We ran GGA-PBEsol on an antimony atom occupying a sulfur lattice site (site 5 of 5) in trigonal Zn₅Mg₃S₅Te₃ [P3m1, no. 156] (1 in every 15 substituted) and found that its energy of substitution is 2.3 eV.
When monoclinic Au₂Rb₄O [C2/m, no. 12] is calculated with r²SCAN+D3(BJ), the atomic volume is 32 Å^3/atom.
We ran HSE06 on tetragonal Ga₂AsBi [I4̄2d, no. 122] and found that its calculated gap between the highest occupied and lowest unoccupied levels is 0.075 eV.
When a two-dimensional structure of orthorhombic VSe₂ [Cmce, no. 64] (4L) is calculated with r²SCAN+D3(BJ), the cleaving energy is 0.5 J m-2.
When a magnesium atom occupying an indium lattice site in orthorhombic AlGa₂InP₄ [Pmm2, no. 25] (1 in every 4 substituted) is calculated with HSE06, the calculated largest eigenvalue gap in the neighborhood of the Fermi level is 2.068 eV and the calculated gap between the highest occupied and lowest unoccupied levels is 0.000 eV.
We ran GGA-PBEsol on a (010)-oriented film of PdRuO₄ (thickness ≈ 10 Å, indexed as {110} in the underlying tetragonal cell, C substituted for the outermost O) and found that its electronic density of states near the Fermi level (within about 0.2 eV) is 0.536 states/eV per atom.
We ran HSE06 on the (101) surface plane of tetragonal AlNaPo₂ [I4/mcm, no. 140] (t_film = 10.7 Å) and found that its calculated minimum vertical band gap is 1.981 eV.
When a tin atom occupying an indium lattice site in tetragonal InRhIrTi [I4̄m2, no. 119] (1 in every 8 substituted) is calculated with r²SCAN+SOC, the energy of substitution is 0.0 eV.
When monoclinic Zn₃Pd₄Sc₂ [C2/m, no. 12] is calculated with WC, the electronic density of states near the Fermi level (within about 0.4 eV) is 0.364 states/eV per atom.
When a hafnium atom occupying a lanthanum lattice site in cubic La₂SrO₄ [Fd3̄m, no. 227] (1 in every 8 substituted) is calculated with vdW-DF2 (remark: doubtful: the moment doesn't fit the electron count, so bands are partly filled on this k-mesh), the net spin magnetisation per cell is 0.761 μB and the maximum spin magnetic moment on a single atom is 0.115 μB.
When monoclinic InZn₃Eu₂ [Cm, no. 8] is calculated with PET-OMat-S (machine-learned potential), the E_f is -0.4 eV atom⁻¹.
When the (112̄0) surface plane of trigonal Be₂MgP₂ [P3̄m1, no. 164] (t_film = 9.1 Å) is calculated with r²SCAN, the surface energy is 1.0 J m-2.
We ran r²SCAN on a neutral strontium antisite on the iodine site in orthorhombic SrKBrI₂ [Cmcm, no. 63] (30-atom simulation cell) and found that its greatest distance moved by any host atom is 0.590 angstrom.
When a neutral arsenic vacancy (site 2 of 2) in monoclinic Nb₅TaAs₂P₄ [Cm, no. 8] (pure-element reservoirs, 36-atom supercell) is calculated with r²SCAN, the formation energy is 4.0 eV.
When the (311) surface plane of L12 AgPt₃ [Pm3̄m, no. 221] (t_film = 7.1 Å) is calculated with GGA-PBEsol, the surface energy is 2.0 J m-2.
We ran rev-vdW-DF2 on tetragonal Al₈RhY₂ [P4/mmm, no. 123] and found that its electronic density of states near the Fermi level (within about 0.4 eV) is 0.311 states/eV per atom.
When cubic CuAu [Pm3̄m, no. 221] is calculated with HSE06, the electronic density of states near the Fermi level (within about 0.2 eV) is 0.230 states/eV per atom and the mean Fermi speed is 15.47 10⁵ m/s.
When Mn substituting for Li in Li3NbO4 [I-43m] (1 in 12) is calculated with HSE06, the calculated gap between the highest occupied and lowest unoccupied levels is 1.523 eV, the net spin magnetisation per cell is 4 μB and the maximum spin magnetic moment on a single atom is 4.386 μB.
We ran HSE06 on orthorhombic Cu₂SiO₃ [Cmc2₁, no. 36] and found that its atomic volume is 13 Å^3/atom.
When the (100) surface plane of Ge-III (H-capped slab of thickness 11.9 Å) is calculated with GGA-PBEsol, the γ (relative to bulk and molecular H₂) is 0.494 J m-2.
We ran r²SCAN on the (101̄0) surface plane of trigonal GaIn₂P₂As [P3̄m1, no. 164] (t_film = 9.9 Å) and found that its work function φ is 4.2 eV.
When a two-dimensional structure of β-CuI [P3̄m1, no. 164] (2L) is calculated with HSE06+D3, the conduction band minimum below the vacuum level is 2.5 eV. When CuI (F-43m) is measured, the electron affinity is 2.1 eV.
We ran r²SCAN on a potassium atom occupying a strontium lattice site (site 2 of 2) in trigonal CoFe₂Sr₃O₉ [P3̄m1, no. 164] (1 in every 9 substituted) (remark: doubtful: the cells may differ in a second way, such as a distortion that only some of them made, so their differences needn't come from the stated change) and found that its electronic density of states near the Fermi level (within about 0.4 eV) is 0.207 states/eV per atom, its spin polarization near E_F is -15.22 %, its net spin magnetisation per cell is 31.86 μB and its maximum spin magnetic moment on a single atom is 3.373 μB.
We ran GGA-PBEsol on a gold atom occupying a nickel lattice site (site 1 of 5) in tetragonal Ni₁₄FeCr [P4/mmm, no. 123] (1 in every 28 substituted) and found that its electronic density of states near the Fermi level (within about 0.4 eV) is 1.402 states/eV per atom, its spin polarization near E_F is -24.55 %, its net spin magnetisation per cell is 19.66 μB and its maximum spin magnetic moment on a single atom is 2.838 μB.